RPBE//r2SCAN+rVV10 run on bare Cu(100) slab, reaction C4H9S* → C4H8 + SH* at a full inhibitor layer of butanethiol (bound by BuSH → C4H9S* + ½ H2; 5.9 per nm²), 1.01 nm² cell (remark: r2SCAN+rVV10 missed its lab check on layers' densities and losses) finished: activation energy Ea = 1.70 eV, reaction energy with products adsorbed = 0.71 eV, ΔE_rxn (separated products) = -0.54 eV, gaseous product desorption energy = -1.25 eV
transition-state theory on r2SCAN+rVV10 run on bare Mo(110) slab, MoF6 adsorbed on a full inhibitor layer of acetylacetone (enol) (bound by Hacac → C5H7O2* + ½ H2; 3.3 per nm²), 1.54 nm² cell (remark: not checked against measurements; each molecule is taken to wait as the bound ion; the adsorbed precursor is ionized, so this holds only at about one per cell; with estimated vibrations) finished: activation energy for molecular desorption from the Arrhenius equation at 400 °C = 1.54 eV, log10 of the attempt frequency for molecular desorption in s⁻¹ at 400 °C = 15.3, log10 of the rate constant for non-dissociative desorption in s⁻¹ at 250 °C = 0.4, log10 of the rate constant for non-dissociative desorption in s⁻¹ at 400 °C = 3.8, log10 of the rate constant for non-dissociative desorption in s⁻¹ at 550 °C = 5.9
HSE06-D3(BJ)//r2SCAN+rVV10 run on w-CoO(0001) with a bridging OH density of 5.7 × 10¹⁴ cm⁻² (Co native oxide model), bis(ethylcyclopentadienyl)ruthenium adsorbed on a full inhibitor layer of (dimethylamino)trimethylsilane (bound by SiMe3(NMe2) + H* → SiC3H9* + C2H7N; 2.8 per nm²), less one molecule per cell,, 1.40 nm² cell (remark: not checked against measurements) finished: molecular ΔE_ads (negative for binding) = -1.06 eV
rev-vdW-DF2//r2SCAN+rVV10 run on clean (110) surface of NiAl, reaction HfCl4 → HfCl3* + Cl* at a full inhibitor layer of butanethiol (bound by BuSH → C4H9S* + ½ H2; 6.5 per nm²), 0.92 nm² cell (remark: not checked against measurements; an inhibitor lifts off the surface, over an unknown barrier; from a constrained structure, not a true saddle; includes a rearrangement of the surface; its electronic state is in doubt; the inhibitors move aside, over an unknown barrier) finished: saddle-point energy relative to the isolated reactants = 2.82 eV, activation barrier from the adsorbed state = 3.12 eV, TS energy on the inhibited surface relative to that on the uninhibited surface, each at its best site = 3.77 eV
transition-state theory on r2SCAN+rVV10 run on bare NiSi(010) slab cut from the Pnma cell with b as its shortest edge, reaction Hf(NMe2)4 → Hf(NMe2)3* + NMe2* (Hf(NMe2)4 = tetrakis(dimethylamido)hafnium) at a full inhibitor layer of butanethiol (bound by BuSH → C4H9S* + H*; 4.4 per nm²), less one molecule per cell,, 1.13 nm² cell, gas at 10 Pa (remark: not checked against measurements; crowded by its periodic images; from a constrained structure, not a true saddle; the final products' energy is unknown; the reference layer relaxed to a lower form; the slab has a lower form; with estimated vibrations) finished: base-10 logarithm of the per-site net rate in s⁻¹ at 150 °C, assuming no competing reactions = -44.6, base-10 logarithm of the per-site net rate in s⁻¹ at 250 °C, assuming no competing reactions = -37.4, base-10 logarithm of the per-site net rate in s⁻¹ at 350 °C, assuming no competing reactions = -32.5
transition-state theory on r2SCAN+rVV10 run on bare Ru(0001) slab, tetrakis(dimethylamido)hafnium adsorbed on a full inhibitor layer of 1,3-diisopropylimidazol-2-ylidene (bound by IiPr → C9H15N2* + ½ H2; 1.9 per nm²), less one molecule per cell,, 1.57 nm² cell, gas at 10 Pa (remark: not checked against measurements; it binds more strongly between the inhibitors; rates may be too high at low temperature; with estimated vibrations) finished: log₁₀ of the equilibrium fractional surface coverage of the undissociated molecule at 250 °C, reactions excluded = -4.3
rev-vdW-DF2//r2SCAN+rVV10 run on amorphous SiO2 with 4.1 OH per nm², reaction O-H* + MoO2Cl2 → O-MoO2Cl* + HCl at a full inhibitor layer of benzoic acid (bound by PhCOOH + OH* → C7H5O2* + H2O; 3.4 per nm²), 1.45 nm² cell (remark: not checked against measurements; one patch of a glass that a learned potential made; the slab has a lower form) finished: saddle-point energy relative to the isolated reactants = 1.28 eV, activation barrier from the adsorbed state = 1.63 eV, reaction energy from the separated reactants to the adsorbed products = 1.20 eV, ΔE_rxn (separated reactants → separated products) = 0.84 eV
transition-state theory on rev-vdW-DF2//r2SCAN+rVV10 run on clean (100) surface of TiN, reaction Mo(cht)(CO)3 → C10H7MoO3* + H* (by C-H scission, on the surface's metal atoms; Mo(cht)(CO)3 = tricarbonyl(cycloheptatriene)molybdenum) at a full inhibitor layer of pyridine (bound by pyridine → C5H4N* + ½ H2; 4.5 per nm²), 1.78 nm² cell, gas at 10 Pa (remark: not checked against measurements; a higher saddle may lie on the way; other bonds change too; with estimated vibrations) finished: log10(k_rev/s⁻¹) at 250 °C = -2.3
r2SCAN+rVV10 run on hydroxylated hexagonal La2O3(0001), with 10.0 OH per nm², reaction [C4H9S]* + HfCl4 → Cl* + [C4H9S]HfCl3 at a full inhibitor layer of butanethiol (bound by BuSH + OH* → C4H9S* + H2O; 5.8 per nm²), 1.20 nm² cell (remark: not checked against measurements; a higher saddle may lie on the way; from a constrained structure, not a true saddle; other bonds change too; the slab has a lower form; the surface has many forms, and lower ones may exist) finished: saddle-point energy relative to the isolated reactants = 1.77 eV, activation barrier from the adsorbed state = 2.11 eV
rev-vdW-DF2//r2SCAN+rVV10 run on OH-terminated amorphous HfO2 (6.7 OH nm⁻²), methoxo(methyl)bis(methylcyclopentadienyl)hafnium adsorbed on a full inhibitor layer of ethanol (bound by EtOH + OH* → C2H5O* + H2O; 5.9 per nm²), 1.19 nm² cell (remark: not checked against measurements; one patch of a glass that a learned potential made) finished: molecular ΔE_ads (negative for binding) = -0.72 eV
rev-vdW-DF2//r2SCAN+rVV10 run on bare TaN(100), cubic phase, distorted, HfCl4 adsorbed on a full inhibitor layer of (dimethylamino)trimethylsilane (bound by SiMe3(NMe2) → SiC5H14N* + ½ H2; 1.9 per nm²), less one molecule per cell,, 1.54 nm² cell (remark: not checked against measurements; its electronic state is in doubt; the ideal slab's distortion is peculiar to this cell) finished: molecular ΔE_ads (negative for binding) = -2.75 eV
transition-state theory on r2SCAN+rVV10 run on hydroxylated monoclinic ZrO2(-111), with 4.5 bridging OH per nm², reaction O-H* + HfCl4 → O-HfCl3* + HCl at a full inhibitor layer of acetic acid (bound by AcOH + OH* → C2H3O2* + H2O; 4.5 per nm²), less one molecule per cell,, 1.33 nm² cell, gas at 10 Pa (remark: not checked against measurements; with estimated vibrations) finished: base-10 logarithm of the per-site net rate in s⁻¹ at 150 °C, assuming no competing reactions = 1.9, base-10 logarithm of the per-site net rate in s⁻¹ at 250 °C, assuming no competing reactions = 4.0, base-10 logarithm of the per-site net rate in s⁻¹ at 350 °C, assuming no competing reactions = 4.1
transition-state theory on rev-vdW-DF2//r2SCAN+rVV10 run on amorphous WO3 slab with a surface OH density of 4.1 per nm², modeling the native oxide on tungsten, tricarbonyl(cycloheptatriene)molybdenum adsorbed, 1.46 nm² cell, gas at 10 Pa (remark: not checked against measurements; one patch of a glass that a learned potential made) finished: log₁₀ of the equilibrium fractional surface coverage of the undissociated molecule at 250 °C, reactions excluded = -7.4
transition-state theory on optB88-vdW//r2SCAN+rVV10 run on bare Ir(111) slab, reaction RuCp2 → C10H9Ru* + H* (by C-H scission; RuCp2 = bis(cyclopentadienyl)ruthenium), 1.02 nm² cell, gas at 10 Pa (remark: r2SCAN+rVV10 missed its lab check on sticking probabilities; a higher saddle may lie on the way; assumes that the H is carried off; crowded by its periodic images; the adsorbed molecule has a nearly broken bond) finished: base-10 logarithm of the per-site net rate in s⁻¹ at 150 °C, assuming no competing reactions = -2.5, base-10 logarithm of the per-site net rate in s⁻¹ at 250 °C, assuming no competing reactions = 0.5, base-10 logarithm of the per-site net rate in s⁻¹ at 350 °C, assuming no competing reactions = 2.5, base-10 logarithm of the per-site net rate in s⁻¹ at 450 °C, assuming no competing reactions = 3.4
transition-state theory on rev-vdW-DF2//r2SCAN+rVV10 run on bare W(110), reaction C4H12NSi* → CH3* + C3H9NSi* at a full inhibitor layer of bis(dimethylamino)dimethylsilane (bound by SiMe2(NMe2)2 → SiC4H12N* + C2H6N*; 1.3 per nm²), 1.48 nm² cell (remark: r2SCAN+rVV10 missed its lab check on layers' densities and losses; with estimated vibrations) finished: kB T² d ln k_fwd/dT at 250 °C = 0.72 eV, lg(k_forward/s⁻¹) at 250 °C = 6.0, log10 of the forward turnover frequency in s⁻¹ at 250 °C, neglecting the reverse reaction = 6.0
r2SCAN+rVV10 run on hydroxylated wurtzite ZnO(0001), with 5.6 bridging OH per nm², MoO2Cl2 adsorbed on a full inhibitor layer of (dimethylamino)trimethylsilane (bound by SiMe3(NMe2) + H* → SiC3H9* + C2H7N; 2.8 per nm²), less one molecule per cell,, 1.44 nm² cell (remark: the polar slab has an unscreened field) finished: shortest adsorbate–surface O–Zn distance (O of the adsorbate, Zn of the surface) = 2.00 Å, shortest adsorbate–surface Mo–O distance (Mo of the adsorbate, O of the surface) = 2.07 Å, h(Mo) of the precursor above the uppermost heavy atom of the unperturbed layer = -0.9 Å, Bader net charge of the adsorbate = -0.28 e
r2SCAN+rVV10 run on bare Pt(111) slab, reaction Ru(tmm)(CO)3 → C7H5O3Ru* + H* (by C-H scission; Ru(tmm)(CO)3 = tricarbonyl(trimethylenemethane)ruthenium) at a full inhibitor layer of butanal (bound by butanal → C4H7O* + ½ H2; 5.4 per nm²), 1.67 nm² cell (remark: an unconfirmed saddle; the inhibitors move aside, over an unknown barrier; the reference layer relaxed to a lower form) finished: reacting C–H bond distance at the saddle point = 1.58 Å, reacting H–Pt bond distance at the saddle point = 2.49 Å, reacting C–Pt bond distance at the saddle point = 2.08 Å
HSE06-D3(BJ)//r2SCAN+rVV10 run on Si(100)-(2×1), with one H on each dimer atom, carrying the product of Ru(chd)(CO)3 → Ru(chd)(CO)2* + CO, reaction RuH(chd)(CO)2* + H2 → RuH(chd)(CO)(H2)* + CO, 1.18 nm² cell (remark: not checked against measurements; an unconfirmed saddle; other bonds change too; the saddle may be that of another motion) finished: activation barrier from the adsorbed state = 1.69 eV, saddle-point energy relative to the isolated reactants = 1.61 eV
transition-state theory on optB88-vdW//r2SCAN+rVV10 run on amorphous Si3N4 with 4.3×10¹⁴ cm⁻² NH2 and 4.3×10¹⁴ cm⁻² NH, reaction N-H* + Y(MeCp)3 → N-Y(MeCp)2* + MeCpH (Y(MeCp)3 = tris(methylcyclopentadienyl)yttrium), 1.16 nm² cell, gas at 10 Pa (remark: r2SCAN+rVV10 missed its lab check on sticking probabilities; its edge-sharing tetrahedra may be unusually reactive; one patch of a glass that a learned potential made; the reference surface relaxed to a lower form; the slab has a lower form) finished: Arrhenius parameter Ea for the rate constant from the adsorbed state at 250 °C = 1.03 eV, log10 of the forward rate constant from the adsorbed state (s⁻¹) at 250 °C = 3.1, log10(k_rev/s⁻¹) at 250 °C = 7.3, log10 of the reaction probability at 250 °C = -0.8
rev-vdW-DF2//r2SCAN+rVV10 run on bare Ta(110) slab, inhibitor layer of aniline (bound by aniline → C6H6N* + ½ H2), 1.23 nm² cell (remark: r2SCAN+rVV10 missed its lab check on layers' densities and losses) finished: stepwise reaction energy per added molecule for a coverage increase from 0 to 0.8 molecules/nm² = -3.45 eV
rev-vdW-DF2//r2SCAN+rVV10 run on disordered RuO2 adlayer on Ru(0001) with surface OH coverage of 3.8 per nm² (model of native RuOx on Ru), reaction C5H7O2* + H2O → Hacac + OH* at a full inhibitor layer of acetylacetone (enol) (bound by Hacac + OH* → C5H7O2* + H2O; 2.5 per nm²), 1.57 nm² cell (remark: r2SCAN+rVV10 missed its lab check on layers' densities and losses; its electronic state is in doubt; one patch of a glass that a learned potential made) finished: ΔE_rxn (separated reactants → separated products) = 0.47 eV, reaction energy including product desorption, relative to the separated reactants, with the surface annealed = 0.35 eV
optB88-vdW//r2SCAN+rVV10 run on bare CoSi2(111), ending in a Si-Co-Si trilayer, reaction [C4H9S]* + MoCl5 → Cl* + [C4H9S]MoCl4 at a full inhibitor layer of butanethiol (bound by BuSH → C4H9S* + H*; 3.6 per nm²), 1.10 nm² cell (remark: not checked against measurements) finished: saddle-point energy relative to the isolated reactants = 0.10 eV
transition-state theory on HSE06-D3(BJ)//r2SCAN+rVV10 run on Si0.5Ge0.5(100) terminated with OH on the Si atom and H on the Ge atom of every dimer, on alternate sides of the row, reaction Ge-H* + Ru(EtCp)2 → Ge-Ru(EtCp)* + EtCpH (Ru(EtCp)2 = bis(ethylcyclopentadienyl)ruthenium) at a full inhibitor layer of (dimethylamino)trimethylsilane (bound by SiMe3(NMe2) + H* → SiC3H9* + C2H7N; 3.3 per nm²), 1.22 nm² cell, gas at 10 Pa (remark: not checked against measurements; a structure isn't fully relaxed; from a constrained structure, not a true saddle; one random arrangement of the alloy; the final products' energy is unknown; with estimated vibrations) finished: base-10 logarithm of the per-site net rate in s⁻¹ at 150 °C, assuming no competing reactions = -74.4, base-10 logarithm of the per-site net rate in s⁻¹ at 250 °C, assuming no competing reactions = -60.3, base-10 logarithm of the per-site net rate in s⁻¹ at 350 °C, assuming no competing reactions = -50.8
transition-state theory on HSE06-D3(BJ)//r2SCAN+rVV10 run on amorphous Al2O3 with 7.2 OH per nm², MoCl5 adsorbed on a full inhibitor layer of benzoic acid (bound by PhCOOH + OH* → C7H5O2* + H2O; 4.5 per nm²), less one molecule per cell,, 1.11 nm² cell (remark: not checked against measurements; one patch of a glass that a learned potential made; the slab has a lower form; with estimated vibrations) finished: activation energy for molecular desorption from the Arrhenius equation at 400 °C = 0.74 eV, log10 of the rate constant for non-dissociative desorption in s⁻¹ at 250 °C = 9.4, log10 of the rate constant for non-dissociative desorption in s⁻¹ at 400 °C = 11.0, log10 of the rate constant for non-dissociative desorption in s⁻¹ at 550 °C = 12.0